Simulation summary

| crystal | symmetry | system | theory | result |
|---|---|---|---|---|
| HfNb4N5 | C2/m | - | DFT-r2SCAN | avg. NN distance at the Hf site (6 neighbors) 2.183 angstrom |
| monoclinic CdAl₄As₂P₂S | Pm, #6 | -1.5% biaxial strain in the (001) plane | DFT-HSE06 | cell length a 6.761 angstrom; cell parameter along the b axis 3.904 angstrom; lattice parameter c 16.63 angstrom; density ρ 3.543 g/cm³; average nearest-neighbor distance ⟨d_NN⟩ 2.372 angstrom; d_min(As–first shell) 2.419 angstrom |